* β-Si3N4(10-10) with 4.5 NH2 and 4.5 NH per nm², surface N atom (bonded to 2 H and Si, and to Hf of the adsorbate; donating an H bond to N; level with the adsorbate-free surface's top heavy atom) beside the adsorbed product of the step N-H* + HfCl4 → N-HfCl3* + HCl, coverage 0.76 per nm²: PBEsol ΔSCF on r²SCAN+rVV10 geometries (remark: its lab check passed, but had no case like this; the product may have lower forms) N 1s XPS binding energy referred to the vacuum level of the surface before adsorption and calibrated to a single measured peak 403.07 eV, N 1s BE shift from the substrate signal 1.60 eV
* α-cristobalite SiO2(101) with 4.9 Q³ silanols/nm², N atom (in C12H31AlN3; bonded to 2 C and Al; accepting an H bond from O) of reacted Al(NEt2)3 (turned into C12H31AlN3 (with H from the slab, on O)), coverage 0.61 per nm²: HSE06 ΔSCF on r²SCAN+rVV10 geometries (remark: its lab check passed, but had no case like this; other products may be lower) N 1s XPS binding energy referred to the vacuum level of the surface before adsorption and calibrated to a single measured peak 403.53 eV